First-principles data

We ran HSE06 (relaxed in HSE06) on a single N-for-O substitution in a low-density model of amorphous InGaZnO4 at 5.24 g/cm³ (at an O site originally bonded to Ga at 1.82 Å, In at 2.15 Å, In at 2.19 Å) (remark: a learned potential made the glass; not checked against measurements, and a related check on crystals missed; one site in one model) and found that its effective correlation energy U_eff is 0.97 eV.